When a random zinc-blende Ga0.25Al0.75P alloy is calculated with DFT (r2SCAN), the lattice constant a is 5.473 Å, the mean Al-P bond length is 2.370 Å and the mean Ga-P bond length is 2.368 Å.